When MnAg5 [Cmmm] is calculated with r²SCAN+rVV10 (remark: doubtful: it includes the strain energy of another functional's geometry), the ΔH_f is 0.02 eV per atom.

When CrPd6Au2 [C2/m] is calculated with DFT-HSE06 (remark: not the ground state), the ΔH_f is -0.19 eV per atom.

When Ba2Au4Zn3Ga [P-4m2] is calculated with mBEEF (remark: doubtful: it includes the strain energy of another functional's geometry), the ΔH_f is -0.62 eV per atom.

When Cu3VSSe3 [R3m] is calculated with DFT-HSE06, the ΔH_f is -0.64 eV per atom.

We ran DFT (LDA) on Ti2CoSb [P2_1/m] (remark: doubtful: it includes the strain energy of another functional's geometry) and found that its ΔH_f is -0.44 eV per atom.

We ran DFT (LDA) on TaOF2 [P4/mmm] and found that its ΔH_f is -3.08 eV per atom.

When CaIn2SiO6 [Cc] is calculated with SevenNet-l3i5 (machine-learned potential), the ΔH_f is -2.16 eV per atom.

When Cd4AsSe2I [Aem2] is calculated with DFT-r2SCAN, the ΔH_f is -0.58 eV per atom.

When SbTlF6 [R-3] is calculated with DFT-HSE06 (remark: doubtful: it includes the strain energy of another functional's geometry), the ΔH_f is -2.34 eV per atom.

We ran PET-OMAD-S (machine-learned potential) on ordered Cd0.2Zn0.8Se0.3S0.1Te0.6 [Pm] and found that its ΔH_f is -0.46 eV per atom.

When Li2SrSe2 [P-3m1] is calculated with DFT-PBEsol, the ΔH_f is -1.58 eV per atom.

When CoSbTe [Pmn2_1] is calculated with DFT-HSE06 (remark: doubtful: it includes the strain energy of another functional's geometry), the ΔH_f is -0.23 eV per atom.

When PuSe [Pm-3m] is calculated with SevenNet-0 (machine-learned potential), the ΔH_f is -1.62 eV per atom.

We ran DFT-PBEsol on FeSnPb [Ima2] (spins ferromagnetic) and found that its ΔH_f is 0.15 eV per atom.

When NbNi2Al [P4/mmm] is calculated with RPA@r²SCAN, the ΔH_f is -0.41 eV per atom.

When MoSnPtS6 [P3m1] is calculated with r²SCAN+rVV10, the ΔH_f is -0.56 eV per atom.

When BaCa2Sn [Cmcm] is calculated with SCAN (remark: doubtful: it includes the strain energy of another functional's geometry), the ΔH_f is -0.51 eV per atom.

We ran MACE-MPA-0+D3(BJ) (machine-learned potential) on Sc2LiAgSe4 [Ima2] and found that its ΔH_f is -1.36 eV per atom.

We ran PET-OMat-S (machine-learned potential) on Cr2Fe [Cmcm] and found that its ΔH_f is 0.10 eV per atom.

We ran MACE-MPA-0 (machine-learned potential) on Pb3MgTeSSe2 [C2/m] and found that its ΔH_f is -0.63 eV per atom.

When CoIr5Si3 [I-4m2] is calculated with DFT (LDA) (remark: doubtful: it includes the strain energy of another functional's geometry), the ΔH_f is -0.41 eV per atom.

We ran r²SCAN+SOC on Mg4LaGa3 [P4/mmm] and found that its ΔH_f is -0.39 eV per atom.

When FeTi2S4 [Fd-3m] is calculated with DFT-PBEsol (remark: not the ground state), the ΔH_f is -1.14 eV per atom.

We ran vdW-DF-cx on Nb4MoGa [P4/mcc] (remark: doubtful: it includes the strain energy of another functional's geometry) and found that its ΔH_f is 0.09 eV per atom.

When AgAuS [P1] (P1 ordered phase, 62% dissimilar pairs) is calculated with optB88-vdW (remark: doubtful: it includes the strain energy of another functional's geometry), the ΔH_f is -0.03 eV per atom.

When ordered AlP0.875As0.125 [Fmm2] is calculated with DFT-HSE06 (remark: doubtful: it includes the strain energy of another functional's geometry), the ΔH_f is -0.72 eV per atom.

When Ba2IrCuCd4 [Amm2] is calculated with DFT-PBEsol, the ΔH_f is -0.17 eV per atom.

When Ba2TiNbO6 [P4/mmm] is calculated with DFT-PBEsol, the ΔH_f is -3.15 eV per atom.

When infinite-layer SrNiO2 is calculated with DFT-HSE06 (remark: doubtful: it includes the strain energy of another functional's geometry), the ΔH_f is -2.01 eV per atom.

When Ba4W2SO7 [C2/m] is calculated with DFT-PBEsol, the ΔH_f is -2.29 eV per atom.

We ran LAK on Rb2PbS2 [Ibam] (remark: doubtful: it includes the strain energy of another functional's geometry) and found that its ΔH_f is -1.06 eV per atom.

When Rb2MnBr4 [I4/mmm] is calculated with DFT-PBEsol (remark: not the ground state), the ΔH_f is -1.44 eV per atom.